Calculated properties

HSE06 + SOC gives p-type transport in Ca2ZnSi2O7 [P-421m] a highest power factor over relaxation time (300 K) of 8.3 ×10¹⁰ W/(m K² s), a highest power factor over relaxation time (600 K) of 17 ×10¹⁰ W/(m K² s) and a highest power factor over relaxation time (900 K) of 21 ×10¹⁰ W/(m K² s). HSE06 + SOC gives holes in HgCd3Se4 [P-43m] a highest power factor over relaxation time (300 K) of 6.2 ×10¹⁰ W/(m K² s), a highest power factor over relaxation time (600 K) of 23 ×10¹⁰ W/(m K² s) and a highest power factor over relaxation time (900 K) of 50 ×10¹⁰ W/(m K² s). HSE06 + SOC predicts that p-type transport in BiAl2S4 [P4/nnc] has a highest power factor over relaxation time (300 K) of 11 ×10¹⁰ W/(m K² s), a highest power factor over relaxation time (600 K) of 16 ×10¹⁰ W/(m K² s) and a highest power factor over relaxation time (900 K) of 18 ×10¹⁰ W/(m K² s). HSE06 + SOC gives p-type transport in CaTi2SnO6 [Amm2] a highest power factor over relaxation time (300 K) of 7.7 ×10¹⁰ W/(m K² s), a highest power factor over relaxation time (600 K) of 18 ×10¹⁰ W/(m K² s) and a highest power factor over relaxation time (900 K) of 27 ×10¹⁰ W/(m K² s). HSE06 + SOC gives electrons in BaCa(O2)2 [P-1] a highest power factor over relaxation time (with a coefficient of at least 100 microvolt per K, 600 K) of 16 ×10¹⁰ W/(m K² s). HSE06 + SOC predicts that electrons in CaRu2As2 [I4/mmm] has a highest power factor over relaxation time (300 K) of 0.029 ×10¹⁰ W/(m K² s), a highest power factor over relaxation time (600 K) of 0.11 ×10¹⁰ W/(m K² s) and a highest power factor over relaxation time (900 K) of 0.22 ×10¹⁰ W/(m K² s). HSE06 + SOC gives n-type conduction in SrCaGa4O8 [Imm2] a highest power factor over relaxation time (300 K) of 2.5 ×10¹⁰ W/(m K² s), a highest power factor over relaxation time (600 K) of 7.0 ×10¹⁰ W/(m K² s) and a highest power factor over relaxation time (900 K) of 13 ×10¹⁰ W/(m K² s). HSE06 + SOC predicts that p-type transport in uklonskovite (NaMg(SO4)F·2H2O) (remark: The holes are so heavy that they may hop rather than move in bands, which the calculation assumes) has a highest power factor over relaxation time (300 K) of 6.1 ×10¹⁰ W/(m K² s), a highest power factor over relaxation time (600 K) of 7.0 ×10¹⁰ W/(m K² s) and a highest power factor over relaxation time (900 K) of 6.7 ×10¹⁰ W/(m K² s). HSE06 + SOC gives electrons in Na2AgAs [Cmcm] a highest power factor over relaxation time (300 K) of 7.7 ×10¹⁰ W/(m K² s), a highest power factor over relaxation time (600 K) of 26 ×10¹⁰ W/(m K² s) and a highest power factor over relaxation time (900 K) of 51 ×10¹⁰ W/(m K² s). r²SCAN + SOC predicts that n-type conduction in AuPO4 (gold(III) phosphate) [C2/c] (remark: The electrons are so heavy that they may hop rather than move in bands, which the calculation assumes) has a highest power factor over relaxation time (300 K) of 11 ×10¹⁰ W/(m K² s), a highest power factor over relaxation time (600 K) of 17 ×10¹⁰ W/(m K² s) and a highest power factor over relaxation time (900 K) of 18 ×10¹⁰ W/(m K² s). r²SCAN + SOC predicts that electrons in Ge2SeS [Pmc21] has a highest power factor over relaxation time (300 K) of 25 ×10¹⁰ W/(m K² s), a highest power factor over relaxation time (600 K) of 60 ×10¹⁰ W/(m K² s) and a highest power factor over relaxation time (900 K) of 95 ×10¹⁰ W/(m K² s). r²SCAN + SOC gives holes in Ge3TeSe2 [P3m1] (remark: The undoped crystal's own electrons and holes change the coefficient by 10 μV/K or more up to 10¹⁸ per cm³ at 600 K and up to 10¹⁹ at 900 K, and the second set's often at heavier doping and lower temperature too. Those values, of which some even have their sign reversed, hang on the gap, and on giving electrons and holes the same relaxation time. r2SCAN usually makes a gap too narrow. HSE06 gives these bands a gap of 0.55 eV) a highest power factor over relaxation time (with a coefficient of at least 100 microvolt per K, 300 K) of 9.5 ×10¹⁰ W/(m K² s).